formula	space group	case	functional	remark	result
Al(CH₃)Br₂(ads) → Al(CH₃)Br(ads) + Br(ads) on Al₃Sc(111) with mixed Al/Sc termination	-	-	RPBE//rev-vdW-DF2	-	activation barrier from the adsorbed reactant 0.10 eV; energy of the transition state relative to the gas-phase reactant -0.83 eV
gaseous MoCl2(NCMe)	-	name: (acetonitrile)dichloromolybdenum	B2GP-PLYP-D3(BJ)//ωB97X-D3(BJ)	not checked against measurements; a ground state's spin is unsure	adiabatic electron affinity 1.62 eV; anion vertical detachment energy 2.33 eV
NbP	I4₁md	free-standing [100] nanowire (d = 0.61 nm), 6 atoms per unit cell, composition Nb₃P₃	DFT-r2SCAN	-	mean change in bond length on relaxing from the ideal cut -0.5 %; largest distance between nuclei across the wire 3.7 Å
amorphous phase of In-Ga-Zn-O with 10:1:1 cation stoichiometry	-	In atom (bonded to 6 O; to 5 O without the defect; 2.72 Å from the defect) at interstitial H (charge +1; as a hydroxyl; nearest metals Zn at 2.2 Å, In at 2.5 Å, In at 2.6 Å, In at 2.7 Å and In at 2.9 Å)	LAK on r²SCAN geometries	such values missed their lab check, which had only other elements; a learned potential made the glass	quadrupole coupling C_Q of ¹¹⁵In -157 MHz